Simulation summary

Within r²SCAN, a (10-10) slab of CaScSe2 (calcium scandium selenide) [R-3m, no. 166] (d_slab = 5.7 Å) is found to have a mean distance to the nearest neighbour of 2.701 Å, a distance between the film's outermost nuclei of 5.626 Å and a shortest distance between two atoms of 2.612 Å. Within PBEsol+D3(BJ), K-site Na (Na_K) in KBrF4 (potassium tetrafluorobromate) [I4/mcm, no. 140] (substituted fraction x = 1/4) is found to have a substitution energy of 0.51 eV. Within r²SCAN+SOC, Ag-site Cd (Cd_Ag) (8-fold site) in intermetallic La4Ag3Cu [P4/mmm, no. 123] (substituted fraction x = 1/12) is found to have a density of states within about 0.4 eV of the Fermi level of 0.960 states/eV per atom. Within LDA, a (110) slab of intermetallic Pt3Ni [Pmmm, no. 47] (d_slab = 4.4 Å) is found to have a work function of 5.71 eV.